Calculated properties

decomposition of surface-bound N₂H₄ to surface-bound NH₂NH and H on Ru(0001) with 2.9 coadsorbed PF₃ per nm², slab area 1.02 × 10⁻¹⁴ cm² per cell
functional: harmonic transition-state theory on optB88-vdW//rev-vdW-DF2
remark: the same calculation in rev-vdW-DF2 missed its lab check on clean surfaces' barriers; any barrier to entering the layer is left out
log10 of the unblocked reaction probability per gas-surface encounter at 300 °C (no blocking by the layer): 0.0

dissociation of adsorbed MoI₄ into adsorbed MoI₃ and I on O-precovered Mo(110) (10.7 O atoms per nm²), slab area 1.12 × 10⁻¹⁴ cm² per cell
functional: harmonic transition-state theory on r²SCAN+rVV10//rev-vdW-DF2
remark: the same calculation in rev-vdW-DF2 missed its lab check on clean surfaces' barriers; the layer has a lower arrangement that the search missed; the saddle has no imaginary mode on a rigid slab; the layer rearranges into a higher form than its reference, and a lower one may exist; may be too fast, as any rise to the separated fragments isn't counted
log10 of the unblocked reaction probability per gas-surface encounter at 300 °C (no blocking by the layer): 0.0